Computed values

formula; space group; method; width of the energy range where the principal components of Re ε differ in sign [eV]; ⟨ε_2^inter⟩ (800–2500 nm)
SrPtGe2; R-3m; r2SCAN; 0.00; 17
Ca2Rh5InGe2; P4/mbm; r2SCAN; 0.00; 28